Calculated properties

## SiI2N(CH3)2(a) → N(CH3)2(a) + SiI2(a) at the Si-terminated WSi2(112) surface, tetragonal polymorph
harmonic transition-state theory on r2SCAN+rVV10//rev-vdW-DF2 results
remark: the same calculation in rev-vdW-DF2 missed its lab check on barriers
log10 of the forward rate constant in s⁻¹ (200 °C): 10.6
log10 of the forward rate constant in s⁻¹ (300 °C): 11.1
log10 of the forward rate constant in s⁻¹ (400 °C): 11.4

## atomic fluorine occupying a subsurface interstice of the stepped Mo(321) facet, 1.8 F atoms/nm², most stable site up to 2.15 Å deep
rev-vdW-DF2 results
remark: a host atom moved far off its site
height of F above the clean surface's top atoms: -2.36 Å
distance from F to the nearest Mo: 2.14 Å
Bader charge of F: -0.80 e